DFT results

With v2-sregTM, we obtain for the (11$\bar{2}$0) face of V$_{3}$TiC$_{2}$P$_{2}$ (P3m1) (6.1 Å slab) a work function Φ of 4.49 eV.